Within LDA, Pb substituting for As (next to 6 Hf and 3 Ru) in Hf2Ru2AsP [P-6] (1 in 6) is found to have a lattice parameter along the a axis of 6.433 Å, a cell parameter along the c axis of 7.661 Å, an average distance from the impurity site to the 9 nearest atoms of 2.783 Å and a change in average atomic volume of 1.751 %.